First-principles data

- Sr<sub>2</sub>AsI, (11-20) thin film, about 9 Å thick (on the ordered crystal's own axes), with P for the outermost As: DFT (PBEsol) EA 2.22 eV
- BiSb<sub>3</sub>Se<sub>4</sub>Te<sub>2</sub>, Br<sub>Te</sub> defect (next to 1 Bi and 5 Sb) in a sheet, 1 in 4: LAK electron work function 4.48 eV
- HfZr4C5 (C2/m), neutral O interstitial, 30-atom cell, from the pure elements: HSE06 hybrid DFT (remark: doubtful: it includes the strain energy of another functional's geometry) ΔE<sub>f</sub> 0.62 eV
- TaBi6O12 (R-3), neutral He interstitial, 38-atom cell, from the pure elements: HSE06 hybrid DFT (remark: doubtful: it includes the strain energy of another functional's geometry) ΔE<sub>f</sub> -0.43 eV
- tetragonal V<sub>8</sub>Ru (I4/mmm): HISS calculated band gap 0.00 eV
- monoclinic Sc<sub>6</sub>InAl<sub>5</sub> (C2/m), Cd<sub>Al</sub> defect (site 3 of 3), 1 in 10: SevenNet-0 (machine-learned potential) energy of substitution 0.40 eV
- Yb2Sb4O8BrCl (I4/mmm): r2SCAN meta-GGA ρ 7.215 g/cm3, mean nearest-neighbour (NN) spacing 2.272 angstrom, unit-cell edge length a 5.250 angstrom, c lattice constant 17.98 angstrom, average nearest-neighbor distance around Br (CN = 20) 3.524 angstrom, average nearest-neighbor distance around Cl (CN = 20) 3.524 angstrom
- rhombohedral SrB<sub>2</sub>MnO<sub>6</sub> (R-3), Se<sub>O</sub> defect, 1 in 24: r2SCAN meta-GGA energy of substitution 4.86 eV
- triclinic Cd<sub>2</sub>CoAs<sub>2</sub>O<sub>8</sub> (P-1): r2SCAN meta-GGA (remark: doubtful: it includes the strain energy of another functional's geometry) heat of formation -1.39 eV atom⁻¹
- trigonal ScMn<sub>3</sub>Ni<sub>8</sub> (P3m1), Zn<sub>Ni</sub> defect (site 1 of 4), 1 in 24: DFT (PBEsol) density of states N(E) averaged over approximately E<sub>F</sub> ± 0.4 eV 0.909 states/eV per atom, spin polarisation in the vicinity of the Fermi level -31.46 %, net spin magnetisation per cell 41.74 μB, maximum spin magnetic moment on a single atom 3.646 μB
- rhombohedral Hf<sub>2</sub>ZrN<sub>2</sub> (R3m), neutral Vac<sub>Hf</sub> defect (site 1 of 2), 35-atom cell: OFR2 (remark: doubtful: the average over energy may be far from the value at the Fermi level itself, and can even change the other way) density of states N(E) averaged over approximately E<sub>F</sub> ± 0.4 eV 0.551 states/eV per atom
- monoclinic Mg<sub>13</sub>Mn (C2/m): DFT-LDA (remark: not the ground state) magnetic moment per atom 0.21 μB/atom
- monoclinic Bi<sub>2</sub>Sb<sub>4</sub>SeTe<sub>8</sub> (C2/m): HSE06+D3(BJ) calculated band gap 0.46 eV
- MgCu2O3 (Pmmn), F substituting for O (5-fold site), 16.7% F: r2SCAN+rVV10 density of states N(E) averaged over approximately E<sub>F</sub> ± 0.4 eV 0.436 states/eV per atom
- orthorhombic V<sub>5</sub>Ru<sub>6</sub>Si (Cmmm), neutral Va<sub>V</sub> defect (next to 8 Ru), 36-atom cell, from the pure elements: DFT-LDA (remark: doubtful: it includes the strain energy of another functional's geometry) ΔE<sub>f</sub> 1.99 eV
- monoclinic MnZrS<sub>3</sub> (P2<sub>1</sub>/m): MACE-MPA-0 (machine-learned potential) G<sub>VRH</sub> 34.81 GPa, Hill-averaged Young's modulus 91.52 GPa, isotropic Poisson ratio (VRH) 0.315, longitudinal wave speed c<sub>L</sub> in a polycrystal 5.479 km/s, aggregate shear-wave velocity V<sub>S</sub> 2.849 km/s, Debye temperature Θ<sub>D</sub> from the average sound velocity 357.2 K
- tetragonal MgIn<sub>2</sub>Se<sub>4</sub> (I-4): HSE06 hybrid DFT calculated widest band gap in the vicinity of the Fermi level 2.316 eV, calculated E<sub>gap</sub> (HOMO-LUMO) 2.316 eV
- YScAs (P4/nmm), (100) surface, 10.2 Å film: r2SCAN meta-GGA mean nearest-neighbour (NN) spacing 2.879 angstrom, separation of the film's two opposite outermost atomic planes 8.665 angstrom, minimum interatomic distance 2.780 angstrom
- orthorhombic AuHS (Aem2), neutral S<sub>Au</sub> defect, 48-atom cell: rVV10 (remark: doubtful) net spin magnetisation per cell 0.240 μB, maximum spin magnetic moment on a single atom 0.086 μB
- trigonal Ag<sub>5</sub>In<sub>3</sub> (P3m1), neutral Vac<sub>Ag</sub> defect (site 4 of 5), 32-atom cell, Ag-rich: r2SCAN meta-GGA ΔE<sub>f</sub> 0.54 eV
- NbAg (Pm-3m): HSE06 hybrid DFT calculated band gap 0.00 eV
- orthorhombic SiTe (Cmc2<sub>1</sub>), two-dimensional crystal, 2 layers: HSE06+D3 energy of cleavage 0.22 J m-2
- monoclinic ZnN<sub>6</sub> (C2): PET-OMAD-S (machine-learned potential) bulk elastic modulus 14 GPa
- AgBSe2 (I-42d), (110) surface, 6.0 Å film: r2SCAN+D3(BJ)-ATM ionization energy 5.68 eV
- (10-10)-oriented trigonal TiTa<sub>6</sub>Nb<sub>2</sub> surface (P-3m1), 8.0 Å film: r2SCAN+SOC density of states N(E) averaged over approximately E<sub>F</sub> ± 0.2 eV 1.352 states/eV per atom
- monoclinic Pb<sub>6</sub>S<sub>2</sub>SeTe<sub>3</sub> (C2/m), neutral Vac<sub>S</sub> defect, 36-atom cell, from the pure elements: DFT-LDA (remark: doubtful: it includes the strain energy of another functional's geometry) ΔE<sub>f</sub> 2.42 eV
- rhombohedral MgCrO<sub>3</sub> (R-3): HSEsol maximum spin magnetic moment on a single atom 1.968 μB
- α′-Ag3In (Pm-3m), Mn substituting for In, 1 in 8: BEEF-vdW (remark: doubtful: the cell isn't fully relaxed) energy of substitution 0.63 eV
- (10-11)-oriented trigonal Ca<sub>3</sub>N<sub>2</sub> surface (P-3m1), 17.8 Å film: r2SCAN+D3(BJ) (remark: doubtful: it includes the strain energy of another functional's geometry) γ<sub>surf</sub> 0.98 J m-2
- (100)-oriented tetragonal Ni<sub>7</sub>Al surface (I4/mmm), 3.5 Å film: PBEsol+SOC density of states N(E) averaged over approximately E<sub>F</sub> ± 0.2 eV 1.513 states/eV per atom, maximum spin magnetic moment on a single atom 0.688 μB, maximum absolute local orbital moment 0.069 μB
- rhombohedral Sc<sub>8</sub>P<sub>3</sub>Te<sub>3</sub>S (R-3m), neutral P<sub>i</sub> defect, 30-atom cell: DFT (PBEsol) density of states N(E) averaged over approximately E<sub>F</sub> ± 0.4 eV 0.464 states/eV per atom
- orthorhombic BaCaMgTe<sub>3</sub> (Cmcm), neutral Vac<sub>Te</sub> defect (6-fold site), 36-atom cell, from the pure elements: SevenNet-l3i5 (machine-learned potential) ΔE<sub>f</sub> 2.60 eV